Computed values

[BLYP] Bi₂PS₂ (space group C2/m, no. 12) (remark: doubtful: the gap is so narrow that the bands may be inverted): electron effective mass = 0.23 mₑ
[HSE06] Nb₂WSi₃C₆ (space group P3m1, no. 156), +2% strain applied along the [11̄00] axis: D(E) averaged from about 0.4 eV below to about 0.4 eV above EF = 0.196 states/eV per atom
[r2SCAN] Hg-Ag compound Hg₇Ag₂ (space group P3̄1m, no. 162): average volume per atom = 22.7 Å³/atom
[PET-OMat-S (machine-learned potential)] mu-Ta₇Co₆: heat of formation = -0.26 eV/atom
[r2SCAN+D3(BJ)] C₂N₂O₆S₂ (space group C2/c, no. 15), pressurized to 3 GPa: electron effective mass = 3.06 mₑ
[PBEsol] sodium lithium selenide (Na₃LiSe₄) (space group Amm2, no. 38) (remark: doubtful): electron effective mass = 0.53 mₑ
[PBEsol+DMFT] L12 FePt₃ (space group Pm3̄m, no. 221) (remark: not the ground state): largest local d moment surviving at long times in the paramagnet = 2.923 μB, largest equal-time local magnetic moment of any d shell = 3.060 μB
[rSCAN] Ti-Fe-Pt-Ni compound TiFePtNi (space group P4mm, no. 99), keeping the MnFePtNi lattice: D(E) averaged from about 0.2 eV below to about 0.2 eV above EF = 0.994 states/eV per atom, ⟨vF⟩ = 2.843 10⁵ m/s, spin polarization ratio near the Fermi energy = -54.42 %, largest atomic spin magnetic moment = 3.038 μB